First-principles data

We ran DFT (LDA) on Mg4SeTe3 (I-42m) and found that its ΔEf is -0.93 eV per atom.

We ran r²SCAN+D3(BJ) on MgY3O (Pmmm) and found that its ΔEf is -1.27 eV per atom.